Simulation summary

Sn2Si5C6Ge (space group R3m), at 5 GPa by DFT-r2SCAN => density of states within about 0.4 eV of the Fermi level 0.090 states/eV per atom
VFeCoNi (space group Pmmm) by DFT (LDA) => bulk modulus 252 GPa
Co2Ga3 (space group P-3m1, #164), ε_[0001] = -1%, uniaxial by PBEsol+DMFT => largest lasting moment of a d shell in the paramagnet 0.207 μB, largest instantaneous moment of a d shell 1.381 μB, mass enhancement of the quasiparticles 1.406
Hf3Zr3GaBi2 (space group P-62m, #189), (11-20) in-plane biaxial strain of +4.5%, no out-of-plane cell relaxation by MGGAC => calculated band gap 0.00 eV
Ti4Mn2Rh4Au2Al3Ga (space group Fmm2), -3% uniaxial strain along [010] by DFT-PBEsol => volume 13.9 Å³/atom
Mn2ReAl5 (space group Amm2, #38) by SevenNet-l3i5 (machine-learned potential) (remark: without LO-TO splitting) => top optical phonon 379 cm-1
ZnCN2 (space group R-3m, #166), +2% [1-100] uniaxial strain, lateral dimensions fixed by vdW-DF2 => energy relative to the unstrained cell 1.992 meV/atom, uniaxial stress, positive in tension 2.261 GPa
HfVAg (space group P4/nmm, #129) by DFT-HSE06 (remark: without LO-TO splitting) => top optical phonon 334 cm-1
MnPt3Co2 (space group Pm, #6), at the lattice parameters of MnFe3Co2 by DFT-r2SCAN => calculated band gap 0.00 eV
Ta6CuP2 (space group P-62m) by DFT (LDA) => energy of formation -0.40 eV/atom
LiSc2OsO6 (space group P21/c, #14), +0.5% biaxial strain parallel to (001) by DFT-HSE06 => net moment 0.30 μB/atom
Ga4In3P5As2 (space group R3m, #160), -1.5% biaxial strain parallel to (0001) by PET-MAD-S 1.6 (machine-learned potential) => energy relative to the unstrained cell 4.897 meV/atom, mean in-plane stress, positive in tension -2.296 GPa